Q: What does r2SCAN-D4/SMD//B3LYP-D4 give for the aqueous reaction H2O + H16OSi10 (SMILES O[Si]12[SiH2][SiH]3[SiH2][SiH]([SiH2][SiH]([SiH2]3)[SiH2]1)[SiH2]2) → H18O2Si10 (SMILES O[Si]1(O)[SiH2][SiH]2[SiH2][SiH]([SiH3])[SiH2][SiH]([SiH2]2)[SiH2]1) (in pure water, 1 M undissociated molecules, continuum solvation only) (remark: checked against only a few measurements)?
A: The ΔG at 25 °C is -52.6 kJ mol⁻¹.

Q: What does HSE06 give for an O vacancy near the interface of SiO2 on GaN(1-100) (3.5 Å into the amorphous SiO2 from interface 2, at a site bonded to 2 Si, Fermi level at the VBM of GaN, against O2 molecules) (remark: one site in one model; not checked against measurements)?
A: The ΔE$_{f}$, charge state +2 is 1.84 eV, the ΔE$_{f}$, charge state +1 is 4.48 eV and the ΔE$_{f}$, charge state 0 is 6.02 eV.

Q: What does optB88-vdW//r2SCAN+rVV10 give for H2 adsorbed on 0.25 ML O(hcp)/Ru(0001) in the (2×2) phase (A = 1.01 nm² per cell) (remark: not checked against measurements)?
A: The energy change on adsorption of the intact molecule (negative if bound) is -0.46 eV.

Task: estimate the r2SCAN on HSE06 geometries result for interstitial B in BN (F-43m) (charge +2, spin 1/2, about C3v symmetry, nucleus: B with 3 N at 1.48 Å and 3 B at 1.72 Å, part of the defect and with the most spin) (remark: this charge is never the stable one).
Answer: ¹¹B quadrupolar coupling constant C$_{Q}$ -1.95 MHz and site spin magnetisation (Voronoi-cell integration) 0.523 electrons

Task: estimate the PBEsol result for the band of the Hf-Cl stretch of Cl bonded to Hf (mixed with the skeletal bend at Hf bonded to seven O; 2 modes per cell) at the reacting site after the step O-HfCl3* + H2O → O-HfCl2(OH)* + HCl (earlier: HfCl4 binds at O-H and loses Cl as HCl) on hydroxylated monoclinic HfO2(-111), with 2.3 terminal OH and 2.3 bridging OH per nm² (1.3 nm² cell) (remark: the product may have lower forms).
Answer: average interatomic distance in the bonds that stretch 2.347 Å

Task: estimate the LAK + Landauer transport result for the fcc Cu(111) / 2 atomic planes of hcp Ti(0001) / fcc Cu(111) junction (listed from the bottom up, matched at 4:3:4 surface cells, strained by up to 0.4%, each crystal's close-packed rows turned from the last one's by 30° then 30°, the two leads twinned) (remark: the same calculation in r2SCAN missed its lab check on sharp joins of pure metals; an idealized interface; a lower structure may exist).
Answer: ASR (area-specific resistance) 3.81 fΩ m², R̄ 81.0 % and Landauer conductance divided by cross-sectional area 0.2127 ×10¹⁵ S/m²

Q: What does r2SCAN-D4//ωB97X-D3(BJ) give for the gas-phase dissociation HfCl(NMe2)3 → HfCl(NMe2)2 + NMe2 (remark: not checked against measurements)?
A: The energy required to break the bond at T = 0 K is 3.96 eV.

Q: What does r2SCAN+rVV10//rev-vdW-DF2 give for SiI$_{4}$* -> SiI$_{3}$* + I* on δ-Ni$_{2}$Si(100) with Ni termination, in the b < a < c setting (remark: not checked against measurements)?
A: The ΔE$_{rxn}$ (species adsorbed separately) is -2.34 eV.

Q: What does HSE06 give for Au at a substitutional site in silicon (Si) (most favourable atomic arrangement for each defect charge) (remark: the spin is unsure; it may have changed its form)?
A: The formation energy at -1% strain under [110] uniaxial stress relative to the unstrained crystal, charge state 0, energetically most favourable orientation is -99 meV.

Task: estimate the DD-RSH-CAM result for I on the S site in 2H-molybdenum disulfide (P6$_{3}$/mmc) (remark: this method missed its lab check).
Answer: most positive thermodynamically stable charge state 1 e and lowest stable charge state q -1 e

Task: estimate the optB88-vdW//rev-vdW-DF2 result for Rh(CH$_{2}$CHCH$_{2}$)$_{2}$ on CO/Rh(111) at a precoverage of 5.7 CO/nm² (in-plane cell area 1.57 nm²) (remark: the same calculation in rev-vdW-DF2 missed its lab check on clean surfaces; the clean surface's cell may differ in width).
Answer: adsorption energy penalty vs. the clean surface (positive = weaker binding) -0.26 eV

Q: What does rev-vdW-DF2//r2SCAN+rVV10 give for the reaction Mo(MeCp)(CO)2(NO) → O* + C8H7MoNO2* (Mo(MeCp)(CO)2(NO) = dicarbonyl(methylcyclopentadienyl)(nitrosyl)molybdenum) at a full inhibitor layer of butanethiol (bound by BuSH → C4H9S* + ½ H2; 5.6 per nm²), less one molecule per cell, on clean TiN(100) (A = 1.78 nm² per cell) (remark: not checked against measurements; the reference layer relaxed to a lower form)?
A: The final-state energy with products adsorbed, relative to reactants at infinite separation is 0.59 eV.

Q: What does PBEsol give for Be-doped rock-salt MgO (4 Be replacing Mg in 16 formula units) (one special quasirandom structure, (111) film biaxially strained by +2%, space group P1, pseudocubic a ≤ b ≤ c) (remark: the same calculation in r2SCAN+rVV10 missed its lab check; for one orientation of the dopants; r2SCAN+rVV10 missed a lab check of how strain shifts anatase's soft mode)?
A: The wavenumber of the soft transverse optical phonon polarised along a is 368 cm-1, the soft phonon frequency for polarization along b is 261 cm-1, the soft TO mode frequency for E ∥ c is 416 cm-1, the relative contribution of the soft mode to the lattice dielectric constant along a is 0.08, the b-axis soft-mode contribution normalized to the b-axis ionic dielectric constant is 0.08 and the Δε$_{soft}$/ε$_{ion}$ along c is 0.11.

Task: estimate the harmonic transition-state theory on rev-vdW-DF2 result for dissociation of adsorbed SiHOC(CH$_{3}$)(CHC(CH$_{3}$)(O)) into acac* and SiH* on Mo(111) (acac: acetylacetonate) (remark: this method missed its lab check on barriers; the barrier may be far too high, as the path may not begin at the reactant's lowest pose; no saddle, as the path falls straight to the products).
Answer: log10(k$_{f}$/s⁻¹) at 200 °C 9.1, log10(k$_{f}$/s⁻¹) at 300 °C 9.8, log10(k$_{f}$/s⁻¹) at 400 °C 10.3 and log10 k$_{b}$ (s⁻¹ per site, unit coverages) at 300 °C 4.4

Task: estimate the B2GP-PLYP-D3(BJ)//ωB97X-D3(BJ) result for the gas-phase ion-pair formation e⁻ + n-C5H12 → nBu⁺ (rearranged) + CH3⁻ + e⁻ (parent molecule: pentane) (remark: not checked against measurements).
Answer: minimum energy thermochemically required for the reaction at 0 K 10.76 eV

Task: estimate the r2SCAN molecular dynamics result for a recoiling C atom in silicon carbide (SiC) (F-43m) (PKA bonded to 4 Si, 184-atom supercell, 0 K, recoil along [0.75 0.4 1], 54° from the direction to a bonded neighbor, impact parameter 1.0 Å relative to the C atom 2.9 Å ahead).
Answer: highest kinetic energy reached by any atom except the primary knock-on atom after a recoil of 29.7 eV 2.7 eV

Q: What does CCSD(T)//ωB97X-D3(BJ) give for the gas-phase dissociative electron attachment e⁻ + Rh(OMe)3 → Rh(OMe)2⁻ (rearranged) + OCH3 (remark: not checked against measurements; a large triples correction)?
A: The minimum energy thermochemically required for the reaction at 0 K is 0.66 eV.

Q: What does r2SCAN give for a Zn atom (bonded to 4 O; 3.93 Å from the defect) at an O vacancy holding two H (charge 0; as two H on metals; the missing O was bonded to 2 In, 1 Ga and 1 Zn; nearest metals Zn at 2.0 Å, Ga at 2.4 Å, In at 2.5 Å, In at 2.5 Å and Ga at 3.3 Å) in reduced-density amorphous InGaZnO$_{4}$ (ρ = 4.75 g cm⁻³) (remark: not checked against measurements; a learned potential made the glass; with the core hole its sign may differ)?
A: The initial-state Zn 1s core-level shift (CLS) from the mean Zn binding energy in the defect-free film is -0.39 eV and the initial-state Zn 1s core-level shift (CLS) from the same atom's binding energy in the pristine structure is 0.03 eV.

Task: estimate the transition-state theory on rev-vdW-DF2//r2SCAN+rVV10 result for the reaction Mo(PhEt)(PhEt·H)* + H2 → MoH(PhEt)(PhEt·H)* + H* (with that H on an atom that held the fragment) on amorphous SiO2 with 4.1 OH per nm², carrying the product of O-H* + Mo(PhEt)2 → O-Mo(PhEt)(PhEt·H)* (10 Pa gas pressure, 1.45 nm² cell) (remark: not checked against measurements; a by-product's leaving isn't counted; a lower path may exist; a product has no bond to the surface, and might desorb; a structure isn't fully relaxed; one patch of a glass that a learned potential made; other bonds change too; the precursor's own reaction is doubtful; the product can fall back, so it assumes a further step that takes 1 s; the saddle covers only part of the step; the slab has a lower form).
Answer: log10 of the net rate per site in s⁻¹ at 150 °C, for this reaction in the absence of competing ones -11.0, log10 of the net rate per site in s⁻¹ at 250 °C, for this reaction in the absence of competing ones -10.9, log10 of the net rate per site in s⁻¹ at 350 °C, for this reaction in the absence of competing ones -10.9 and log10 of the net rate per site in s⁻¹ at 450 °C, for this reaction in the absence of competing ones -10.9

Task: estimate the r2SCAN result for an In atom (with a share of the trapped electrons; neighbours O at 2.12, 2.19, 2.26 and 2.32 Å; nearest metal Ga at 2.67 Å; 1.79 Å from the defect) at an O vacancy (charge 0; the missing O was bonded to 3 In and 1 Ga; nearest metals In at 1.8 Å, Ga at 1.9 Å, In at 2.6 Å, In at 3.4 Å and In at 3.6 Å) in amorphous In-Ga-Zn oxide (In:Ga:Zn = 2:1:1) (remark: such values missed their lab check, which had only other elements; a learned potential made the glass).
Answer: ¹¹⁵In quadrupolar coupling constant C_Q 313 MHz and η$_{Q}$ 0.68

Q: What does CCSD(T)//ωB97X-D3(BJ) give for the gas-phase dissociative electron attachment e⁻ + SiH3(NEt2) → SiH3 + NEt2⁻ (remark: not checked against measurements)?
A: The minimum energy thermochemically required for the reaction at 0 K is 3.05 eV.

Task: estimate the r2SCAN+rVV10 result for GaMe3 adsorbed on bare wurtzite ZnO(10-10) (undissociated, 0.75 molecules/nm²) (remark: partly dissociated, with a bond stretched by over 18%).
Answer: substrate deformation energy E$_{def}$,sub 0.67 eV, adsorbate deformation energy 1.67 eV, interaction energy between the deformed adsorbate and the deformed surface -4.10 eV and non-local van der Waals contribution to the adsorption energy -0.39 eV

Q: What does r2SCAN-D4//ωB97X-D3(BJ) give for the gas-phase abstraction Pt(CH3)2(cod) + H → Pt(cyclo[CH2CH2CHCHCH2CHCHCH])(CH3)2 + H2 (cod: 1,5-cyclooctadiene) (remark: the same calculation in ωB97M-V missed its lab check on activation energies)?
A: The activation enthalpy ΔH‡ at 298 K for the doublet pathway from isolated reactants is -14.7 kJ mol⁻¹.

Task: estimate the detailed balance with unit sticking on r2SCAN+rVV10//rev-vdW-DF2 result for NH3 adsorbed on Si-terminated NbSi2(10-12) (remark: the same calculation in rev-vdW-DF2 missed its lab check on binding energies).
Answer: log10 of the desorption rate constant in s⁻¹ at 200 °C 6.5, log10 of the desorption rate constant in s⁻¹ at 300 °C 8.1 and log10 of the desorption rate constant in s⁻¹ at 400 °C 9.2

Q: What does ωB97M-V//ωB97X-D3(BJ) give for the gas-phase dissociation Zn(allyl)Me⁺ → ZnMe⁺ + allyl (remark: not checked against measurements)?
A: The dissociation energy at 0 K is 1.87 eV.

Q: What does r2SCAN give for bulk SnO$_{2}$ (P42/mnm) in which As substitutes for 6.25 mol% of the Sn (dopant density 1.7×10²¹ cm⁻³) (without spin-orbit coupling, periodic arrangement of neutral dopant atoms, undoped bulk r2SCAN cell dimensions) (remark: not checked against measurements)?
A: The rigid-band Fermi level above the CBM of the pristine host at the same electron density is 1.580 eV and the g(E$_{F}$) of the undoped host in the rigid-band model at equal electron concentration is 2.3e+21 per eV per cm³.

Task: estimate the r2SCAN result for Ta segregant at the coincidence interface between Mo(110) and β-Si$_{3}$N$_{4}$(0001) (lowest-energy site, one solute atom per 1.05 nm², 15:2 surface unit cell match, twist angle 19.5°, Si$_{3}$N$_{4}$ strain 3.6% and 1.5%) (remark: an idealized interface, with no sites tried inside the Si3N4).
Answer: distance from the Ta solute to the nearest N atom 2.12 Å, distance from the Ta solute to the nearest Si atom 2.62 Å, distance from the Ta solute to the nearest Mo atom 2.72 Å, q$_{Bader}$ of the Ta solute 1.27 e, on-site moment of the Ta solute by Hirshfeld population analysis 0.00 μB and V$_{Vor}$(Ta solute) 14.2 Å^3

Q: What does rev-vdW-DF2 give for 2L InSe in the parallel AbbA BccB structure (with -1% biaxial strain applied, stacking notation starts at the bottom, capitals mark anions) (remark: not checked against measurements; sensitive to the choice of valence shells)?
A: The interlayer gap Δz between the interfacial atomic planes is 3.030 Å.

Q: What does r2SCAN+rVV10 give for hexafluorobutadiene adsorbed on fluorinated monoclinic ZrO2(-111), with 18.0 F per nm² (undissociated, 0.75 molecules/nm²) (remark: not checked against measurements; the surface is metastable, as it has a lower form)?
A: The E$_{ads}$ (negative for stable adsorption) is -0.66 eV.

Q: What does binary-encounter-Bethe (BEB) theory on Hartree-Fock orbitals with an ωB97M-V threshold give for gaseous SnCl3(OSiMe3) (name: trichloro(trimethylsiloxo)tin) (remark: not checked against measurements)?
A: The total electron impact ionisation cross-section at 100 eV is 23.4 Å², the total electron impact ionisation cross-section at 200 eV is 18.4 Å², the total electron impact ionisation cross-section at 500 eV is 10.7 Å² and the total electron impact ionisation cross-section at 1000 eV is 6.45 Å².

Q: What does rev-vdW-DF2 give for Si$_{2}$Cl$_{6}$ adspecies on the Si termination of Mo$_{5}$Si$_{3}$(110) (remark: this method missed its lab check on binding energies)?
A: The adsorption free energy in the harmonic approximation at 200 °C and 10 Pa is 0.77 eV, the adsorption free energy in the harmonic approximation at 300 °C and 10 Pa is 1.03 eV and the adsorption free energy in the harmonic approximation at 400 °C and 10 Pa is 1.28 eV.

Q: What does HSE06-D3(BJ)//r2SCAN+rVV10 give for the reaction O-H* + Ta(NMe2)5 → O-Ta(NMe2)4* + HNMe2 (first ligand exchange) on non-crystalline Ta$_{2}$O$_{5}$ with 4.7 surface OH per nm² (A = 1.27 nm² per surface cell) (remark: not checked against measurements; one patch of a glass that a learned potential made)?
A: The E$_{ads}$ of the unreacted molecule (negative = bound) is -1.50 eV, the reaction energy with both reactants and products at infinite separation is -1.98 eV, the reaction energy at the most stable site found, from separated reactants to separated products is -2.16 eV, the reaction energy from separated reactants to adsorbed products, before desorption is -2.84 eV and the product desorption energy is 0.86 eV.